Simulation summary

crystal  symmetry  case  functional  remark  result
cobalt monoselenide  -  ultrathin sheet, 180°-twisted bilayer, Se-on-Co stacking  HSE06  doubtful  work function 4.6 eV
CMoV  P3m1  m/n superlattice, m = 3, n = 3  PET-MAD-S 1.6 (machine-learned potential)  -  energy of formation -0.3 eV/atom
CuIrZr4  P4/mmm  -  TM  -  density of states within about 0.4 eV of the Fermi level 0.781 states/eV per atom
Ge2NZr6  P-31m  -  HLE17  -  calculated band gap 0.0 eV